Simulation summary

1. blue gold (AuIn2), uniaxial strain ∥ [110]: +0.75%: DFT-PBEsol wavenumber of the lowest-lying optical phonon at the Brillouin zone centre (negative if imaginary) 114.8 cm^-1